Computed values

According to RPBE//rev-vdW-DF2, the reaction H2O* → OH* + H* on Ru(0001) precovered with 2.9 tmm per nm² (1.02 nm² cell, tmm: trimethylenemethane) (remark: not checked against measurements) has a reaction energy (each species adsorbed separately) of 0.30 eV.
At the r2SCAN+rVV10//rev-vdW-DF2 level, the reaction Ti(N(CH3)2)3(Cp)* → Ti(N(CH3)2)2(Cp)* + N(CH3)2* on Si/Ti-terminated C54-TiSi2(131) (axes a < b < c) (remark: this method puts whole depositions too far uphill; an adsorbate's ring lies on the surface, and has nearly left its metal) shows a reaction energy (each species adsorbed separately) of -2.31 eV.
According to RPBE//rev-vdW-DF2, the reaction Zr(CH3O)(MeCp)2(CH3)* → Zr(MeCp)2(CH3)* + CH3O* on Al-terminated D023-ZrAl3(110) (remark: this method puts whole depositions too far uphill) has a reaction energy (each species adsorbed separately) of -0.53 eV.
According to r2SCAN on r2SCAN+rVV10 geometries, the reaction S-S + H2O → S-OH + H-S of one molecule with one S-S bond in GeS2 with an amorphous structure (scissile homonuclear S–S bond of 2.06 Å, picked for low TS energy, attacked S bound to 1 S and 1 Ge, leaving S bound to 1 S and 1 Ge at an angle of 100° to the bond) (remark: the same calculation in r2SCAN+rVV10 missed its lab check on reaction energies; a learned potential made the glass) has a reaction energy (from the free gas and the empty glass, negative if favourable) of 1.06 eV.